According to r2SCAN + a Boltzmann size-effect model, D022 TaPd$_{3}$ (No. 139) (single-crystalline, (100) top surface, I ∥ [010], specularity parameter p = 0 at all surfaces) (remark: not checked against measurements; its bulk resistivity comes from a calculation that missed its lab check) has a 295 K resistivity of a 5 nm-thick film of 16.9 μΩ·cm, a 295 K resistivity of a 10 nm-thick film of 13.4 μΩ·cm and a 295 K resistivity of a 20 nm-thick film of 11.3 μΩ·cm.